DFT results

HSE06 on r2SCAN geometries gives an O atom (bonded to 2 In and 2 Zn at 1.95 to 2.21 Å) in glassy InGaZnO4 (sample 3, generated by quenching, no defect introduced) (remark: such values missed their lab check; a learned potential made the glass) a ¹⁷O quadrupole coupling constant (C_Q) of -3.56 MHz.